First-principles data

Compound, Symmetry, Method, Formation energy from the elements [eV atom⁻¹]
Al36 Fe1 Ti36 Zr35, "R-3m, rhombohedral", r²SCAN, -0.35